Computed values

## m-hafnium oxide, H–Ta defect pair (H_i–Ta_Hf), net spin 1 μB at charge +1 and 0 μB at charge 0, in a metastable form at charge +1
DD-r²SCAN results
remark: one charge is never the lowest (negative U)
(0/+1) charge transition level above the VBM: 3.42 eV
donor ionization energy (0/+1): 3.16 eV

## 3C-silicon carbide, B dopant on a Si site (BSi), net spin 1 μB at charge 0 and 0 μB at charge -1
HSE06 results
acceptor ionization energy (-1/0): 0.40 eV
(-1/0) charge transition level below the CBM: 1.83 eV
measured: SiC (3C, F-43m): defect level above the valence band 0.3 eV (for B, acceptor, shallow boron level), defect level above the valence band 735 meV (for B, acceptor, cubic site, photoluminescence)

## cubic indium oxide, Sn–N defect pair (SnIn–NO), in its lowest form at each charge
DD-r²SCAN results
remark: the pair may not be bound; its two charges lie on unlike sites or axes; not checked against measurements
(+1/+2) charge transition level above the VBM: 1.37 eV
pressure coefficient of ε(+2/+1) − EV: -6 meV/GPa
pressure coefficient of the energy separation from the (+2/+1) level up to the CBM: 41 meV/GPa

## Se-site Mg in free-standing 2H-WSe2 single layer
r²SCAN+rVV10 results
remark: such values missed their lab check
(0/+1) charge transition level above the VBM: 0.30 eV
donor ionization energy (0/+1): 1.40 eV
defect level ε(+1/0) with respect to the vacuum level: -5.04 eV
acceptor ionization energy (-1/0): 1.48 eV
(-1/0) charge transition level below the CBM: 0.22 eV
defect level ε(0/-1) with respect to the vacuum level: -3.86 eV

## α-Al2O3 (R-3c), Be on Al's site, net spin 2 μB at charge +1 and 1 μB at charge 0
HSE06 results
(0/+1) charge transition level above the VBM: 0.83 eV
donor ionization energy (0/+1): 7.28 eV

## Zn-for-Sn substitution with an adjacent S vacancy in isolated monolayer 1T-SnS2
dielectric-dependent range-separated hybrid r²SCAN results
remark: a charge is only barely stable; such values missed their lab check
(-2/-1) charge transition level above the VBM: 3.47 eV
(-2/-1) charge transition level below the CBM: 0.12 eV
defect level ε(-1/-2) with respect to the vacuum level: -4.56 eV

## zircon-type hafnium silicate, Mn interstitial (Mn_i)
G0W0@r²SCAN + r²SCAN relaxation energies results
remark: a lower state may be missing; less sure for a partly filled d or f shell; a charge may not be stable; the host's gap may be too narrow; not converged with the cell's size; not checked against measurements
(-3/-2) charge transition level above the VBM: 6.58 eV

## zircon (ZrSiO4), Si vacancy (VSi), net spin 1 μB at charge -1 and 0 μB at charge -2, in a metastable form at charge -2
DD-r²SCAN results
remark: one charge is never the lowest (negative U)
(-2/-1) charge transition level above the VBM: 4.49 eV
(-2/-1) charge transition level below the CBM: 3.19 eV